First-principles data

DFT (r2SCAN) gives the ordered Cs2SbI1.5Cl4.5 (101) surface (space group P4mm, tetragonal) a surface formation energy of 0.08 J m-2.
DFT (r2SCAN) predicts that the Li2NbO3 (11-23) surface (space group R-3c, rhombohedral) has a surface formation energy of 0.92 J m-2.
DFT (r2SCAN) gives the (111) facet of Y2Zr2O7 (yttrium zirconate) (space group Cm, monoclinic) a surface formation energy of 1.05 J m-2.
DFT (r2SCAN) gives the V4CP2 (11-21) surface (space group P-62m, hexagonal) a surface formation energy of 2.08 J m-2.
DFT (r2SCAN) gives the Ti2MoFe6 (11-20) surface (space group R-3m, rhombohedral) a surface formation energy of 2.60 J m-2.
DFT (r2SCAN) predicts that the L21 ScCo2Ge (110) surface has a surface formation energy of 1.67 J m-2.
DFT (r2SCAN) predicts that the (001) surface of AgCu2AsS4 (space group I-42m) has a surface formation energy of 0.37 J m-2.
DFT (r2SCAN) predicts that the delta-titanium hydride (331) surface has a surface formation energy of 1.54 J m-2.
DFT (r2SCAN) predicts that the LuTaRu4Sn2 (001) surface (space group P4/mmm, tetragonal) has a surface formation energy of 2.15 J m-2.
r2SCAN+rVV10 predicts that the Fr2Te (011) surface (space group Pnma, orthorhombic) has a surface formation energy of 0.26 J m-2.
r2SCAN+rVV10 gives the SrHfS4 (100) surface (space group P21, monoclinic) a surface formation energy of 0.67 J m-2.
DFT (r2SCAN) predicts that the (110) surface of MnSiO4 (space group I41md) has a surface formation energy of 1.32 J m-2.